DFT results

We ran r2SCAN+rVV10 on a film of I4/mcm KN<sub>3</sub>(112) on I4<sub>1</sub>/amd TiO<sub>2</sub>(112) and found that its work of separation per unit area is 0.64 J m⁻², its shortest distance across the interface is 2.17 Å and its interfacial dipole shift is -2.38 eV.
We ran r2SCAN+rVV10 on P63/mmc Ti2AlN(0001) on Pnna GeAsSe(001) (remark: this method failed a lab check: work of separation) and found that its work of separation per unit area is 2.50 J m⁻².
We ran r2SCAN+rVV10 on a film of Pnma YF<sub>3</sub>(111) on F-43m CdTe(110) and found that its work of separation per unit area is 0.54 J m⁻², its shortest distance across the interface is 2.29 Å and its interfacial dipole shift is -0.72 eV.
We ran r2SCAN+rVV10 on a film of P6<sub>3</sub>/m PrBr<sub>3</sub>(11-20) on P-4m2 InGaSb<sub>2</sub>(001) [zincblende (100)] and found that its work of separation per unit area is 0.15 J m⁻², its shortest distance across the interface is 3.52 Å and its interfacial dipole shift is -0.16 eV.
When a film of P-3m1 Nd<sub>2</sub>O<sub>2</sub>S(01-11) on P-3m1 BaMg<sub>2</sub>P<sub>2</sub>(0001) is calculated with r2SCAN+rVV10, the work of separation per unit area is 0.94 J m⁻², the shortest distance across the interface is 1.92 Å and the interfacial dipole shift is -0.35 eV.
When a film of Cmcm HfTe<sub>5</sub>(010) on Immm Sr<sub>2</sub>PdO<sub>3</sub>(001) is calculated with r2SCAN+rVV10 (remark: this method failed a lab check: work of separation), the work of separation per unit area is 0.33 J m⁻².
We ran r2SCAN+rVV10 on a film of Pm-3m NdHg(100) on P-6m2 ZrTe(10-10) and found that its work of separation per unit area is 1.85 J m⁻², its shortest distance across the interface is 3.47 Å and its contact potential difference V<sub>CPD</sub> is -1.43 eV.
When the GaSnTe bilayer is calculated with r2SCAN+rVV10 (remark: this method failed a lab check: work of separation), the separation energy per unit area is 0.241 J m⁻².
When C2/m Al2O3(100) on P-4m2 InGaP2(001) [zincblende (100)] is calculated with r2SCAN+rVV10, the work of separation per unit area is 0.50 J m⁻², the shortest distance across the interface is 2.13 Å and the interfacial dipole shift is -0.90 eV.
We ran r2SCAN+rVV10 on a film of Imma BaAg<sub>2</sub>(011) on Pnma GdGaO<sub>3</sub>(001) (remark: this method failed a lab check: work of separation) and found that its work of separation per unit area is 1.25 J m⁻².
When a film of R-3 ZnGeO<sub>3</sub>(0001) on R-3c Ga<sub>2</sub>O<sub>3</sub>(0001) is calculated with r2SCAN+rVV10, the work of separation per unit area is 2.04 J m⁻², the shortest distance across the interface is 2.14 Å and the interfacial dipole shift is -0.57 eV.
We ran r2SCAN+rVV10 on a film of P4/mmm MnPt(101) on R-3 CaSnO<sub>3</sub>(0001) (remark: this method failed a lab check: work of separation) and found that its work of separation per unit area is 0.90 J m⁻².
When F-43m ZnTe(100) on Pnma MoO3(100) is calculated with r2SCAN+rVV10, the work of separation per unit area is 0.31 J m⁻², the shortest distance across the interface is 2.04 Å and the interfacial dipole shift is -1.34 eV.
We ran r2SCAN+rVV10 on In(101) bonded to SnO2-ended cubic perovskite-type BaSnO<sub>3</sub>(001) (remark: this method failed a lab check: a work of adhesion's change between two substrates) and found that its interface separation energy is 1.16 J m⁻², its W<sub>adh</sub> (upper limit 2 × metal surface energy) is 1.03 J m⁻² and its wetting angle is 0 °.
We ran r2SCAN+rVV10 on Pt(001) on Sc2O3(110) (bixbyite structure) (remark: this method failed a lab check: a work of adhesion's change between two substrates) and found that its interface separation energy is 1.50 J m⁻², its W<sub>adh</sub> (upper limit 2 × metal surface energy) is 1.50 J m⁻² and its wetting angle is 113 °.
When a film of I4/mmm Ca<sub>4</sub>P<sub>2</sub>O(001) on P6<sub>3</sub>/mmc Na<sub>3</sub>Sb(0001) is calculated with r2SCAN+rVV10, the work of separation per unit area is 0.75 J m⁻², the shortest distance across the interface is 2.73 Å and the interfacial dipole shift is 0.66 eV.
We ran r2SCAN+rVV10 on CuZn(110) bonded to TiO<sub>2</sub>(110) (brookite type) (remark: this method failed a lab check: a work of adhesion's change between two substrates) and found that its interface separation energy is 0.53 J m⁻², its W<sub>adh</sub> (upper limit 2 × metal surface energy) is 0.53 J m⁻² and its wetting angle is 132 °.
When Cmcm Hf3AlN(001) on Fm-3m Ag(111) is calculated with r2SCAN+rVV10, the work of separation per unit area is 2.51 J m⁻², the shortest distance across the interface is 2.54 Å and the contact potential difference V<sub>CPD</sub> is -0.56 eV.
When Pt(001) bonded to molybdenum disilicide-type WSi<sub>2</sub>(001) is calculated with r2SCAN+rVV10 (remark: this method failed its lab check), the interface separation energy is 5.26 J m⁻², the W<sub>adh</sub> (upper limit 2 × metal surface energy) is 5.00 J m⁻² and the wetting angle is 0 °.
We ran r2SCAN+rVV10 on a film of P6<sub>3</sub>/mcm Hf<sub>5</sub>Ge<sub>3</sub>(10-10) on Fm-3m Co<sub>2</sub>FeAl(110) and found that its work of separation per unit area is 3.99 J m⁻², its shortest distance across the interface is 2.46 Å and its contact potential difference V<sub>CPD</sub> is -1.14 eV.
We ran r2SCAN+rVV10 on a film of Fd-3m NdMg<sub>2</sub>(100) on P4<sub>2</sub>/mnm FeGa<sub>3</sub>(001) (remark: this method failed a lab check: work of separation) and found that its work of separation per unit area is 2.86 J m⁻².
We ran r2SCAN+rVV10 on a film of R-3m Ba<sub>3</sub>Nb<sub>2</sub>O<sub>8</sub>(0001) on Fm-3m GeTe(100) and found that its work of separation per unit area is 0.33 J m⁻², its shortest distance across the interface is 3.47 Å and its interfacial dipole shift is -0.80 eV.
When a film of I-42d CuInS<sub>2</sub>(103) on I-42d AgGaS<sub>2</sub>(103), lattice match 2 is calculated with r2SCAN+rVV10, the work of separation per unit interface area is 1.56 J m⁻², the minimum film–substrate interatomic distance is 2.30 Å and the potential step due to the interface dipole is -0.67 eV.
When a film of Pnnm Zr<sub>2</sub>Se(010) on Fm-3m CoSi<sub>2</sub>(111) is calculated with r2SCAN+rVV10, the work of separation per unit area is 3.32 J m⁻², the shortest distance across the interface is 2.52 Å and the contact potential difference V<sub>CPD</sub> is -1.61 eV.